First-principles data

Formula  Case  Method  Remark  Result
polar o-phase (Pca21) Hf0.5Zr0.5O2 (111) layer between two grounded Rh (111) contacts  6 cation planes thick, ordered alloy, fcc Rh strained to fit the film, abrupt single-domain model, polarization counted from cubic fluorite, with 1/2 O added for each outermost cation at its top interface, polarized toward the top interface, planes counted from the interface that the polarization points away from  r²SCAN+rVV10  not checked against measurements  average cation Bader charge in cation layer 1 2.60 e; average cation Bader charge in cation layer 2 2.67 e; average cation Bader charge in cation layer 3 2.67 e; average cation Bader charge in cation layer 4 2.67 e; average cation Bader charge in cation layer 5 2.67 e; average cation Bader charge in cation layer 6 2.62 e
Ga-substituted ZnO in the rocksalt structure (cation-site occupancy: 12.5% Ga, 6.25% compensating vacancies)  zero stress, one Zn39Ga6O48 special quasirandom structure (SQS)  r²SCAN  -  lattice parameter a 4.252 angstrom
a-InZnO (In:Zn = 2:1)  O atom (bonded to 3 In and 1 Zn at 1.99 to 2.29 Å), no defects, quench #8  HSE06 on r²SCAN geometries  such values missed their lab check; a learned potential made the glass  ¹⁷O quadrupole coupling constant (C_Q) -1.99 MHz
the aqueous oxidation of the Si-Si bond of SiH2(SiH3)-SiH3 (a cluster model of silicon) by H2SO5  3 further explicit waters, etchant at 1 mol/L, its parts already together, one-step oxidation  ωB97M-V/SMD//B3LYP-D4  this method missed its lab check  gas-phase electronic term ΔE‡_gas of the Gibbs energy of activation at 25 °C 195.4 kJ/mol; solvation part of ΔG_act (continuum model, T = 25 °C) -107.9 kJ/mol; ZPE correction to the activation free energy at 25 °C -4.7 kJ/mol; finite-temperature enthalpy correction to the Gibbs free energy barrier (without ZPVE) at 25 °C 0.2 kJ/mol; entropic barrier −TΔS‡ at 25 °C 51.3 kJ/mol